Simulation summary

Task: estimate the r2SCAN+D4 result for LuCuSe2 (P3m1).
Answer: ΔHf -1.4 eV atom⁻¹

Task: estimate the r2SCAN+U result for La2CuTiO6 (P2/m).
Answer: magnetic moment per atom 0.0 μB per atom

Q: What does PBE+U give for FeSbOF6 (Cc)?
A: The theoretical density is 3.55 g/cm^3.

Q: What does DFT-HSE06 give for Ag2PtBr5 (P-1)?
A: The theoretical energy gap is 1.2 eV.